Calculated properties

According to hybrid DFT (HSE06), silver at an interstitial site in monoclinic HfO2 (charge +2, spin 1/2, about Ci symmetry, nucleus: Hf with 7 O at 2.02 to 2.31 Å, 3.31 Å from the atom with the most spin, mean of 2 alike) (remark: hardly checked against measurements for such a metal; the isotropic part lacks core polarization) has a ¹⁷⁷Hf isotropic hyperfine parameter a_iso of -3.88 MHz and a ¹⁷⁷Hf anisotropic hyperfine parameter b (A∥ = a + 2b) of -0.13 MHz.